Calculated properties

| crystal | case | functional | remark | result |
|---|---|---|---|---|
| amorphous InGaZnO₄ generated with a cooling rate of 270 K/ps | In atom (bonded to 5 O; 3.94 Å from the defect) at an O vacancy holding two H (charge 0; as two H on metals; the missing O was bonded to 3 Zn; nearest metals Zn at 1.6 Å, Zn at 2.1 Å, Zn at 2.3 Å, Zn at 3.1 Å and In at 3.7 Å) | r2SCAN | such values missed their lab check, which had only other elements; a learned potential made the glass | ¹¹⁵In C_Q 287 MHz; quadrupolar asymmetry 0.29 |
| a-InGaZnO (In:Ga:Zn = 5:1:6) | In atom (bonded to 4 O; 2.20 Å from the defect) at an O vacancy (charge +2; the missing O was bonded to 2 In and 2 Zn; nearest metals In at 2.2 Å, Zn at 2.2 Å, Zn at 2.2 Å, In at 2.3 Å and Zn at 3.6 Å) | r2SCAN | such values missed their lab check, which had only other elements; a learned potential made the glass; includes a lasting rearrangement of the glass | ¹¹⁵In C_Q -321 MHz; quadrupolar asymmetry 0.81 |
| a-InGaZnO (In:Ga:Zn = 4:2:3) | In atom (neighbours O at 2.07, 2.11, 2.12 and 2.13 Å; H at 1.89 Å; nearest metal In at 3.25 Å; 1.89 Å from the defect) at an O vacancy holding one H (charge +1; as H on metal; the missing O was bonded to 3 In and 1 Zn; nearest metals In at 2.1 Å, In at 2.3 Å, Zn at 2.4 Å, In at 2.7 Å and Zn at 3.1 Å) | r2SCAN | such values missed their lab check, which had only other elements; a learned potential made the glass | ¹¹⁵In C_Q -218 MHz; quadrupolar asymmetry 0.89 |
| a-InGaZnO (In:Ga:Zn = 3:1:1) | In atom (bonded to 5 O and 1 H; to 5 O without the defect; 1.79 Å from the defect) at interstitial H (charge -1; as H on metal; nearest metals Ga at 1.7 Å, In at 1.8 Å, Zn at 2.7 Å, In at 3.2 Å and In at 3.3 Å) | HSE06 on r2SCAN geometries | such values missed their lab check, which had only other elements; a learned potential made the glass; usually not the lowest form at this charge | ¹¹⁵In C_Q -278 MHz |
| In₂O₃ (amorphous) | In atom (neighbours O at 2.13, 2.15, 2.18, 2.18 and 2.36 Å; H at 1.94 Å; nearest metal In at 3.28 Å; 1.94 Å from the defect) at an O vacancy holding one H (charge +1; as H on metal; the missing O was bonded to 4 In; nearest metals In at 2.0 Å, In at 2.1 Å, In at 2.4 Å, In at 2.4 Å and In at 3.7 Å) | LAK on r2SCAN geometries | such values missed their lab check, which had only other elements; a learned potential made the glass | ¹¹⁵In C_Q -125 MHz; quadrupolar asymmetry 0.46 |
| a-In-Ga-O (cation ratio In:Ga = 1:1) | In atom (bonded to 5 O; 3.75 Å from the defect) at an O vacancy holding one H (charge +1; as H on metal; the missing O was bonded to 2 In and 2 Ga; nearest metals In at 2.2 Å, Ga at 2.4 Å, Ga at 2.4 Å, In at 2.8 Å and Ga at 3.4 Å) | HSE06 on r2SCAN geometries | such values missed their lab check, which had only other elements; a learned potential made the glass; the sign means little, as η is near 1 | ¹¹⁵In C_Q -287 MHz |
| a-In-Zn-O (cation ratio In:Zn = 1:1) | In atom (bonded to 5 O at 2.03 to 2.21 Å), defect-free, quenched sample 2 | r2SCAN | such values missed their lab check, which had only other elements; a learned potential made the glass; the sign means little, as η is near 1 | ¹¹⁵In C_Q 199 MHz; quadrupolar asymmetry 0.98 |
| amorphous In-Ga-Zn oxide (In:Ga:Zn = 3:2:1) | In atom (bonded to 6 O at 2.00 to 2.41 Å), defect-free, quenched sample 1 | r2SCAN with semicore states | such values missed their lab check, which had only other elements; a learned potential made the glass; the sign means little, as η is near 1 | ¹¹⁵In C_Q -175 MHz |